{"formula": "amorphous Al2O3 with 7.2 OH/nm²", "case": "MoO2Cl2 adsorbed on a full inhibitor layer of bis(dimethylamino)dimethylsilane (bound by SiMe2(NMe2)2 + H* → SiC4H12N* + C2H7N; 1.8 per nm²), less one molecule per cell,, A = 1.11 nm², P = 10 Pa", "xc": "transition-state theory on optB88-vdW//r²SCAN+rVV10", "remark": "not checked against measurements; one patch of a glass that a learned potential made; the slab has a lower form; with estimated vibrations", "lg θeq for molecular adsorption at 400 °C, with no reactions considered": -3.4}
{"formula": "clean (0001) surface of ruthenium", "case": "(cyclopentadienyl)trimethoxohafnium adsorbed on a full inhibitor layer of bis(dimethylamino)dimethylsilane (bound by SiMe2(NMe2)2 → SiC6H17N2* + ½ H2; 1.9 per nm²), less one molecule per cell,, A = 1.57 nm², P = 10 Pa", "xc": "transition-state theory on optB88-vdW//r²SCAN+rVV10", "remark": "not checked against measurements; with estimated vibrations", "lg θeq for molecular adsorption at 250 °C, with no reactions considered": -5.3}
{"formula": "amorphous SiO2 with 4.1 OH per nm²", "case": "RuO4 adsorbed on a full inhibitor layer of 2,2,6,6-tetramethyl-3,5-heptanedione (enol) (bound by Hthd + OH* → C11H19O2* + H2O; 1.4 per nm²), less one molecule per cell,, 1.45 nm² cell, gas at 10 Pa", "xc": "transition-state theory on r²SCAN+rVV10", "remark": "not checked against measurements; one patch of a glass that a learned potential made; the slab has a lower form; with estimated vibrations", "lg θeq for molecular adsorption at 250 °C, with no reactions considered": -6.4}
{"formula": "a-Si3N4 with 4.3 NH2/nm² and 4.3 NH/nm²", "case": "bis(ethylcyclopentadienyl)ruthenium adsorbed on a full inhibitor layer of butanoic acid (bound by nPrCOOH + NH2* → C4H7O2* + NH3; 4.3 per nm²), A = 1.16 nm², P = 10 Pa", "xc": "transition-state theory on ωB97M-V//r²SCAN+rVV10", "remark": "not checked against measurements; one patch of a glass that a learned potential made; the slab has a lower form; with estimated vibrations", "lg θeq for molecular adsorption at 250 °C, with no reactions considered": -5.7}
{"formula": "clean (110) surface of tungsten", "case": "MoF6 adsorbed on a full inhibitor layer of butanethiol (bound by BuSH → C4H9* + S* + ½ H2; 2.7 per nm²), less one molecule per cell,, A = 1.48 nm², P = 10 Pa", "xc": "transition-state theory on r²SCAN+rVV10", "remark": "not checked against measurements; with estimated vibrations", "lg θeq for molecular adsorption at 400 °C, with no reactions considered": 0.0}
{"formula": "TiN(111) + 1 ML O (next-layer N sites) + 1/3 ML H (on O)", "case": "acetylacetone (enol) adsorbed, A = 0.93 nm², P = 10 Pa", "xc": "transition-state theory on rev-vdW-DF2//r²SCAN+rVV10", "remark": "not checked against measurements", "lg θeq for molecular adsorption at 250 °C, with no reactions considered": -5.4}
{"formula": "amorphous WO3 with 4.1 OH per nm² (a model of tungsten's native oxide)", "case": "MoCl5 adsorbed on a full inhibitor layer of butanethiol (bound by BuSH + OH* → C4H9S* + H2O; 4.1 per nm²), less one molecule per cell,, 1.46 nm² cell, gas at 10 Pa", "xc": "transition-state theory on HSE06-D3(BJ)//r²SCAN+rVV10", "remark": "not checked against measurements; one patch of a glass that a learned potential made; with estimated vibrations", "lg θeq for molecular adsorption at 400 °C, with no reactions considered": -2.5}